DFT results

Crystal  Space group  System  Theory  Remark  Result
cubic Al3 As4 In1  P4̄3m  Pd substitutional on In, alloy with an ordered atomic arrangement  HSE  -  PL FWHM (300 K, electron capture, initial charge 0) 0.24 eV
cubic Mg1 Se8 Zn7  F4̄3m  Ir substitutional on Zn, ordered alloy, Wyckoff position 4b, coordinated by 4 Se at an average distance of 2.47 Å  DD-RSH-CAM  -  PL FWHM (300 K, electron capture, initial charge +1) 0.33 eV
monoclinic Al7 B1 N8  Cm  Mo at an interstitial site, alloy with an ordered atomic arrangement  DD-RSH-CAM  a lower state may be missing; this method missed its lab check on levels  PL FWHM (300 K, electron capture, initial charge +1) 0.71 eV
cubic Al1 As4 In3  P4̄3m  Bi substitutional on Al, alloy with an ordered atomic arrangement  HSE  -  PL FWHM (300 K, hole capture, initial charge 0) 0.19 eV
tetragonal Mg1 Se2 Zn1  P4̄m2  Ge substitutional on Se, alloy with an ordered atomic arrangement  DD-RSH-CAM  -  PL FWHM (300 K, electron capture, initial charge +1) 0.44 eV
tetragonal O4 Si1 Zr1  I4₁/amd  W substitutional on Zr  DD-RSH-CAM  -  PL FWHM (300 K, hole capture, initial charge 0) 0.83 eV
cubic Mg1 Se4 Zn3  P4̄3m  Cu substitutional on Zn, alloy with an ordered atomic arrangement  DD-RSH-CAM  this method missed its lab check on levels  PL FWHM (300 K, hole capture, initial charge -1) 0.27 eV
monoclinic Al7 N8 Sc1  Cm  Ir substitutional on Al, alloy with ordered site occupancy, 2a crystallographic site with 4 adjacent nitrogen atoms, 1.91 Å away on average  DD-RSH-CAM  -  PL FWHM (300 K, electron capture, initial charge +1) 0.62 eV